[r²SCAN+rVV10 on rev-vdW-DF2 geometries] unmodified rhodium (111), ordered monolayer of the carboxylic acid C12H25NO2 (R-COOH → RCOO* + ½ H2, R = 11-aminoundecyl), packing density 5.36 molecules/nm², 1 per supercell (remark: this kind of calculation missed its lab check; such changes were mostly too negative): work function change upon coating = -2.11 eV